Within PET-OMat-S (machine-learned potential), Au4BC (P4/mmm) (remark: without LO-TO splitting) is found to have a highest optical phonon frequency at Γ of 167 1/cm.

Within r²SCAN, InGa2Al3As4Sb2 (Cm, No. 8) is found to have a calculated Eg of 0.52 eV.

Within r²SCAN, Rb2InBiI6 (R-3, No. 148) (remark: doubtful) is found to have a static relative permittivity of 20.6.

Within r²SCAN, SnGe2 (I41/amd) is found to have a formation energy from the elements of 0.05 eV atom⁻¹.

HfTi5Mo2Ga4 (C2/m) was studied in r²SCAN, where its mean atomic volume equals 16.1 Å3/atom.

FeNi2Te3 (R-3c) was studied in LDA, where its density of states within about 0.4 eV of the Fermi energy equals 1.015 states/eV per atom, its spin polarization P close to the Fermi level equals -32.33 % and its max. atomic spin moment ms equals 1.948 μB.

Within PET-OMAD-S (machine-learned potential), Ba3Al2Zn (P4/mmm) is found to have a Voigt–Reuss–Hill shear modulus of 13.23 GPa, a Young's modulus (Voigt–Reuss–Hill average) of 33.69 GPa, an elastic stiffness coefficient c11 of 32.25 GPa, an elastic stiffness coefficient c12 of 19.19 GPa, an elastic stiffness coefficient c13 of 21.68 GPa and an elastic stiffness coefficient c33 of 33.93 GPa.

Within GGA-PBEsol, Ba2Ag5LaSe5S (Cm) (+1% biaxial strain in the (010) plane, other dimensions held) (remark: doubtful) is found to have a relative permittivity εr (electronic contribution, averaged over directions) of 8.409 and a n∞ (orientational average) of 2.900.

Zr8FeNi3 (P422, No. 89) was studied in LAK (remark: doubtful: it includes the strain energy of another functional's geometry), where its excess enthalpy over a mechanical mixture of I4/mcm Zr2Ni and I4/mcm Zr2Fe equals 9.391 meV/atom.

Within GGA-PBEsol, Ni2AlSi (Fm-3m) (on the lattice of Ru2AlSi) is found to have a density of states within about 0.2 eV of the Fermi energy of 0.354 states/eV per atom, a mean Fermi speed of 7.053 10⁵ m/s and a max. atomic spin moment ms of 0.000 μB.

WPdNi4 (F-43m, No. 216) was studied in MS-PBEl, where its density of states within about 0.2 eV of the Fermi energy equals 0.807 states/eV per atom.

Within DD-r2SCANH, Na2TaBiO6 (R3, No. 146) ((10-10) in-plane biaxial strain of -1.6%) is found to have a calculated Eg of 3.44 eV.

AgZrRuRh (F-43m) was studied in PET-OMat-S (machine-learned potential) (remark: without LO-TO splitting), where its highest optical phonon frequency at Γ equals 169 1/cm.

Within PBEsol+D3, CdAlSbTe (R3m, No. 160) (remark: doubtful: it includes the strain energy of another functional's geometry) is found to have a formation energy from the elements of -0.22 eV atom⁻¹.

Within AM05, BiTaS4 (I41/a, No. 88) is found to have a calculated minimum vertical band gap of 1.015 eV.

SbRh3 (Pm-3m, No. 221) ((001) in-plane biaxial strain of +1.2%) was studied in LDA, where its lowest optical phonon frequency at Γ (imaginary shown as negative) equals 115.8 1/cm.

Ba2AlTaO6 (P4/mmm) was studied in vdW-DF-cx, where its calculated Eg equals 0.83 eV.

Within WC, Cu4Ni2Sn3Sb3 (R32, No. 155) is found to have a mean atomic volume of 18.1 Å3/atom.

CaMg3 (Fm-3m, No. 225) was studied in MS-B86bl, where its density of states within about 0.2 eV of the Fermi energy equals 0.556 states/eV per atom and its mean Fermi speed equals 6.729 10⁵ m/s.

Within OFR2, CoS (F-43m) is found to have a density of states within about 0.2 eV of the Fermi energy of 1.104 states/eV per atom and a mean Fermi speed of 4.419 10⁵ m/s.

Within r2SCAN+rVV10, tin selenide (SnSe) (P63mc, No. 186) is found to have a lattice parameter a of 4.043 angstrom, a lattice parameter c of 16.25 angstrom, a ρ of 5.707 g/cc and a mean NN distance of 2.731 angstrom. Experiment gives SnSe (orthorhombic, Pnma) a density of 6.179 g/cm³ (300 K).

Within r2SCAN+D3(BJ), ZnThBr6 (C2/m, No. 12) is found to have a formation energy from the elements of -1.73 eV atom⁻¹.

Ni3Ga (Pm-3m) was studied in r2SCAN+rVV10, where its density of states within about 0.4 eV of the Fermi energy equals 0.651 states/eV per atom, its spin polarization P close to the Fermi level equals -51.05 % and its max. atomic spin moment ms equals 0.355 μB.

T′-La2PdO4 (I4/mmm, No. 139) was studied in r2SCAN+rVV10, where its formation energy from the elements equals -2.87 eV atom⁻¹.